Computed values

When a C atom (in C4H11NSi; bonded to 3 H and N; one of 2 alike) of the adsorbed product of the step O-SiMe2(NMe2)* + H → O-SiMe(NMe2)(CH2)* + H2 (earlier: SiMe2(NMe2)2 binds at O-H and loses NMe2 as HNMe2) on silanol-terminated SiO2 (α-cristobalite, (101) face) with 4.9 single ≡Si–OH sites per nm² (at a coverage of 0.61/nm²) is calculated with PBEsol ΔSCF on r²SCAN+rVV10 geometries (remark: not checked against measurements; the product may have lower forms), the core-level C 1s binding-energy shift (relative to C bonded to 3 H and N in gaseous SiMe2(NMe2)2) is 0.18 eV.